Calculated properties

| Formula | Case | Method | Remark | Result |
|---|---|---|---|---|
| polar Pca2₁ phase of ZrO2 with 6.25 cat.% Y and compensating vacancies on 1.56% of O sites | biaxially strained (-3%) (001) film, single Zr30Y2O63 SQS, coherent polarization reversal through the tetragonal structure | r2SCAN+rVV10 | - | volume per cation at the transition state 32.85 Å³; calculated E_gap (at the transition state) 4.0 eV |
| amorphous Al2O3 with 7.2 F per nm² | reaction Al* + 3 F* + HNMe2(g) → Al vacancy + AlF2(NMe2)(g) + HF(g) at a top Al atom (originally bonded to 2 O and 2 F), 1.11 nm² cell | RPBE//r2SCAN+rVV10 | r2SCAN+rVV10 missed its lab check on which materials etch; one patch of a glass that a learned potential made; the surface is metastable, as it has a lower form | overall energy of reaction per atom etched 2.67 eV |
| first intermediate in the aqueous cleavage of the Si-N bond of Si(NHSiH3)2(NH2)-NHSiH3 (a cluster model of silicon nitride) by F⁻ | 3 further explicit waters, etchant at 1 mol/L, associative path; at this point: adduct | B3LYP-D4/C-PCM | - | distance between the central Si and the leaving N 1.771 angstrom; length of the new Si-F bond 1.842 angstrom; bond angle between the newly attached and departing groups 85 deg |
| AlN(10-10) passivated with one NH2 group on every outermost Al and one H atom on every outermost N | band of the torsion of NH2 bonded to Al (mixed with the rock of NH2 bonded to Al; wag of NH2 bonded to Al; one mode per cell), computational cell 0.9 nm² in area | DFT-PBEsol | - | harmonic vibrational wavenumber ν̃ 611 cm⁻¹ |
| aqueous reaction HF + H16Si10 (SMILES [SiH2]1[SiH]2[SiH2][SiH]3[SiH2][SiH]1[SiH2][SiH]([SiH2]2)[SiH2]3) → H15FSi10 (SMILES F[Si]12[SiH2][SiH]3[SiH2][SiH]([SiH2][SiH]([SiH2]3)[SiH2]1)[SiH2]2) + H2 | non-ionized species at 1 mol·L⁻¹ in pure water, solvent not modeled explicitly | ωB97M-V/C-PCM//B3LYP-D4 | checked against only a few measurements | G(products) − G(reactants) at 25 °C -73.7 kJ/mol |
| SiC (polytype 3C, space group F-43m, dopant As, C-site dopant occupancy 3.12%, concentration 1.5×10²¹ cm⁻³) | periodic charge-neutral doping, pristine r2SCAN lattice constants, SOC not included | LAK on r2SCAN geometries | not checked against measurements | impurity scattering potential for electrons (rms matrix element times cell volume) at q = 1.44 Å⁻¹ and 0.00 eV from the conduction band edge 110 eV Å³ |
| Th3P4-type La3Se4 | r2SCAN-relaxed structure | PBEsol + Boltzmann transport with a constant mean free path | the same calculation in r2SCAN missed its lab check; without dispersion, so weakly bound layers or chains may lie too far apart | normal Hall coefficient at 295 K (low field, negative for n-type conduction) -9.79 ×10⁻¹⁰ m³/C |
| Al2O3 on the As-terminated GaAs(001) surface | Al atom (bonded to 4 O at 1.73 to 1.85 Å; 1.9 Å into the amorphous Al2O3 from the interface) in a stack | DFT-HSE06 | one small model of the interface | net charge on Al from ground-state IAO population analysis 1.36 e |